NaSbCl2F4 in P-1 | r2SCAN+rVV10 | average volume per atom 19.9 A^3/atom
Al knocked out of GaP at +1.7% strain | PBEsol Born-Oppenheimer dynamics | displacement energy Ed 9.16 eV
Ba2Ca(O2)3 in Immm | HSE | theoretical smallest valence-to-conduction band separation at the same k-point 3.93 eV
TlAcOF2 in P4/nmm | vdW-DF-cx | theoretical energy band gap 2.17 eV
Ni3SnTe2 in P63/mmc | r²SCAN | theoretical density 8.55 g/cm3 | energy above the convex hull of competing phases 41 meV per atom | E_coh 3.82 eV per atom | total DOS at the Fermi energy 0.44 per eV per atom
BaTh4Co4 in Pmmn | r2SCAN+rVV10 | theoretical density 10.13 g/cm3 | energy above the convex hull of competing phases 53 meV per atom | E_coh 5.38 eV per atom | total DOS at the Fermi energy 0.77 per eV per atom
Ba4Ac2Al9 in R-3m | r²SCAN | enthalpy of formation -0.33 eV per atom
MgTeO3 (magnesium tellurite) in Pnma | r2SCAN+rVV10 | theoretical density 5.56 g/cm3 | energy above the convex hull of competing phases 46 meV per atom | E_coh 4.49 eV per atom
crystal of SnS grown at anion share 1 and a temperature of 295 °C, with sodium doping of 10^17.6 per cm³ | VASP (PBEsol) | log₁₀(p/cm⁻³) 18.92 | supersaturation expressed as a chemical potential difference -0.450 eV
V3Zn2Ga2Al5 in P4/mmm, (113) surface | RPBE | RPBE-calculated hydrogen adsorption energy ΔE_H* -0.47 eV
cubic indium phosphide in F-43m, (311) slab | r2SCAN+rVV10 (remark: may be polar) | surface energy σ 1.03 J/m²; vs measured: InP (F-43m): surface energy = 0.86 J/m² ((110) face, fracture surface energy)
Cu2SO4 (copper(I) sulfate) in Fddd | r²SCAN | average volume per atom 12.6 A^3/atom
zinc-doped AlSb with a dopant concentration of 10^17.6 cm⁻³, annealed at 400 °C after growth at 400 °C, an anion share of 0.27 and a hydrogen partial pressure of 10^−1 bar | VASP (PBEsol with hybrid band edges) | log₁₀(p/cm⁻³) 17.52 | log₁₀(compensating charge density/cm⁻³) 12.35 | supersaturation expressed as a chemical potential difference -0.215 eV
H|Si2Ge1|H at +2% strain with 12×10¹² holes per cm² | r²SCAN | Stark shift of the band gap -95 meV | capacitive equivalent thickness 1.87 nm
BiPO4 in Pbcn | r²SCAN | net spin moment 0.00 Bohr magnetons per atom
AcCBr in C2/m | r2SCAN+rVV10 | theoretical density 6.44 g/cm3 | energy above the convex hull of competing phases 6 meV per atom | E_coh 5.60 eV per atom | total DOS at the Fermi energy 0.36 per eV per atom